[SevenNet-l3i5 (machine-learned potential)] K3CuO2 (space group #72): ΔE_f = -0.99 eV/atom
[vdW-DF3-opt2] Pt4SiGe (space group #74): ΔE_f = -0.41 eV/atom
[DFT (PBEsol)] Cs2PbClBr5 (space group I4mm): B_0 = 11 GPa
[DFT-LDA] In4Au4BiSb3 (space group #215) (remark: doubtful): DOS within ~0.4 eV of E_F = 0.557 states/eV per atom